Computed values

TiSrBaSeS3 (space group #4)
functional: DFT-HSE06
remark: doubtful: the cell and its end members may not have kept one structure
enthalpy of mixing ΔH_mix from the P21/m end members BaSrTiS4 and BaSrTiSe4: 7.991 meV per atom